When the aqueous cleavage of the Ge-Ge bond of GeH2F-GeH3 (a cluster model of germanium) by water (3 further explicit waters, in pure water, associative path) is calculated with ωB97M-V/C-PCM//B3LYP-D4 (remark: this method missed its lab check), the ΔG(separated reactants → reactant complex) at 25 °C is 21.0 kJ/mol, the Gibbs energy change from the separated reactants to the first intermediate (adduct) at 25 °C is 92.3 kJ/mol, the ΔG(separated reactants → TS2) for Ge–Ge bond cleavage at 25 °C is 163.5 kJ/mol, the relative Gibbs energy ΔG of INT2 (bond cleaved, incoming group bound to the central atom, 25 °C, separated reactants as zero) is 147.6 kJ/mol and the Gibbs free energy change from the separated reactants to the product complex at 25 °C is 17.2 kJ/mol.
We ran r2SCAN meta-GGA on a Ga atom (bonded to 4 O; 3.75 Å from the defect) at an O vacancy holding one H (charge -1; as H on metal; the missing O was bonded to 2 Ga and 1 Zn; nearest metals Ga at 1.6 Å, Zn at 1.6 Å, Ga at 1.9 Å, Zn at 3.6 Å and Ga at 3.8 Å) in glassy InGaZnO$_{4}$ (remark: such values missed their lab check; a learned potential made the glass; metals trap two of the electrons, and in HSE06 such forms are almost never as stable as charge +1; includes a lasting rearrangement of the glass) and found that its quadrupole interaction constant C_Q of the ⁷¹Ga nucleus is 11.4 MHz and its asymmetry η$_{Q}$ of the quadrupole coupling tensor is 0.55.
We ran optB88-vdW//rev-vdW-DF2 on the bond scission of adsorbed Al(CH$_{3}$)$_{2}$F that gives Al(CH$_{3}$)$_{2}$* and F* on molybdenum (111) (remark: the same calculation in rev-vdW-DF2 missed its lab check) and found that its activation energy from the adsorbed reactant is 0.76 eV and its E$_{TS}$ − E(gas-phase reactant) is -2.14 eV.
We ran HSE06 hybrid DFT on a vacancy of Si in ZrSiO4 (I41/amd) (charge -1, spin 1/2, about C1 symmetry, nucleus: Zr with 8 O at 2.10 to 2.28 Å, 3.1 Å from the atom with the most spin) (remark: the state is in doubt; the isotropic part lacks core polarization) and found that its Zr-91 spin-dipolar hyperfine constant A$_{dip}$ (A∥ = A$_{iso}$ + 2A_dip) is -0.60 MHz.
When H in an interstitial position (H$_\text{i}$) in β-Si$_{3}$N$_{4}$ (at the global minimum of its migration energy profile) is calculated with HSE06 hybrid DFT (remark: not checked against measurements), the min eig(P$_{ij}$), elastic dipole tensor, q = -1, E$_{F}$ − E$_{VBM}$ = 0 (positive for expansion) is 3.0 eV, the middle of the three eigenvalues of the elastic dipole P, charge state q = -1, Fermi level pinned at the VBM, P > 0 for expansion is 4.7 eV and the elastic dipole tensor, max. principal value (q = -1, E$_{F}$ at VBM, > 0 for expansion) is 12.2 eV.
We ran r²SCAN+rVV10 on a T-phase (P42/nmc) HfO$_{2}$ (101) film with 5 layers of metal ions and vacuum on both sides (3 adsorbed HCl per face per 45 Å² surface unit cell, indices based on a 3.6 × 3.6 × 5.2 Å unit cell) (remark: not checked against measurements; it may have no barrier to the lower form; some molecules are loosely bound and turn easily; sensitive to the arrangement of H; only metastable; the k-mesh can miss a band edge) and found that its mean electron affinity χ of the two faces, referenced to the bulk conduction band minimum is 3.34 eV.
We ran PBEsol ΔSCF on r²SCAN+rVV10 geometries on a C atom (bonded to O and Co; one of 2 alike) of intact adsorbed CoCp(CO)2 on bare Si(100) slab with p(2×2) dimer buckling (adsorbed at a surface density of 0.85 × 10¹⁴ per cm²) (remark: not checked against measurements; partly dissociated, with a bond stretched by over 18%; less sure, as electrons probably drifted into a level that the hole pulls down) and found that its core-level C 1s binding-energy shift (relative to C bonded to O and Co in gaseous CoCp(CO)2) is -0.66 eV.
We ran transition-state theory on rev-vdW-DF2//r²SCAN+rVV10 on tetrakis(dimethylamido)hafnium adsorbed on a full inhibitor layer of butylphosphonic acid (bound by BuPO3H2 + OH* → PC4H10O3* + H2O; 5.4 per nm²) on amorphous Al$_{2}$O$_{3}$ with 7.2 OH/nm² (10 Pa gas pressure, 1.11 nm² cell) (remark: not checked against measurements; one patch of a glass that a learned potential made; the reference layer relaxed to a lower form; the slab has a lower form; with estimated vibrations) and found that its log10 θ$_{mol}$,eq (fractional, non-reactive) at 250 °C is -10.4.
We ran DFT (PBEsol) on a cluster of 6 Rh atoms on α-cristobalite SiO$_{2}$(101) terminated by 2.4 OSi(CH3)3 and 2.4 OH groups per square nanometer (most favorable adsorption geometry found, cluster unreacted with the surface) (remark: the same calculation in r2SCAN+rVV10 missed its lab check; may include a change of the surface itself; an atom lies within the surface; rests on an intact structure that is metastable against reacting with the surface) and found that its fragmentation energy into adsorbed clusters of 4 and 2 atoms is 2.58 eV and its fragmentation energy into adsorbed clusters of 3 and 3 atoms is 4.35 eV.
When the etch step *RuO2 + *F → RuO2F(g) (the Ru is an adatom, and takes F from the terrace) on Ru(0001) with 1.0 F per nm² on its terrace (1.01 nm² cell) is calculated with RPBE//r²SCAN+rVV10 (remark: not checked against measurements; the open-shell product is less sure), the ΔE$_{rxn}$ including desorption of the products is 2.70 eV and the E$_{des}$ of the gaseous product is 3.18 eV.
When an In atom (bonded to 5 O; 3.52 Å from the defect) at an O vacancy (charge +2; the missing O was bonded to 1 In and 2 Ga; nearest metals Ga at 2.0 Å, In at 2.4 Å, Ga at 2.6 Å, Zn at 2.6 Å and In at 3.2 Å) in a-InGaZnO (In:Ga:Zn = 1:2:1) is calculated with HSE06 on r²SCAN geometries (remark: such values missed their lab check, which had only other elements; a learned potential made the glass; includes a lasting rearrangement of the glass), the ¹¹⁵In C_Q is 141 MHz.
We ran r²SCAN+rVV10 on H$_{2}$S* on β-Ga$_{2}$O$_{3}$(010) fluorinated with 2.9 on-top and 8.7 bridging F per nm² (not dissociated, surface concentration 0.73E14 cm-2) (remark: not checked against measurements; the surface is metastable, as it has a lower form) and found that its adsorbate binding energy E$_{b}$ (more negative = stronger binding) is -1.27 eV.
When Ti(CH$_{3}$)Cl$_{3}$* → Ti(CH$_{3}$)Cl$_{2}$* + Cl* on the Si-terminated C54-TiSi$_{2}$(111) surface is calculated with optB88-vdW//rev-vdW-DF2 (remark: the same calculation in rev-vdW-DF2 missed its lab check), the activation energy from the adsorbed reactant is 0.80 eV and the E$_{TS}$ − E(gas-phase reactant) is -0.34 eV.
We ran r²SCAN+rVV10 on the etch step (*Ge)(*GeH)(*Si)SiH + HF(g) + H2O(g) → (*Ge)(*GeH)(*Si)SiF + H2(g) + H2O(g) (HF replacing H, with H2O as the proton's relay) on Si0.5Ge0.5(100)-(2×1), with one H on each dimer atom (at a site where one Si atom starts bonded to H at 1.49, Si at 2.36, Ge at 2.40, Ge at 2.45 Å, 1.22 nm² cell) (remark: not checked against measurements; one random arrangement of the alloy) and found that its E$_{coads}$ of both molecules before reaction (negative if bound) is -0.80 eV, its reaction energy from the separated reactants to the separated products is -1.04 eV, its final-state energy before desorption, relative to the separated reactants is -1.43 eV and its total desorption energy of both gaseous products is 0.39 eV.
We ran rev-vdW-DF2 on H_ad on the (111) face of Ir (6 H adatoms per cell (10.3 nm⁻²), the most weakly bound one in its preferred site while the rest remain adsorbed) and found that its height h of H above the top atoms of the bare surface is 1.67 Å, its closest hydrogen–iridium contact distance is 1.60 Å, its distance between H and its nearest H neighbour in the adsorbed layer is 2.08 Å and its H Bader charge is -0.02 e.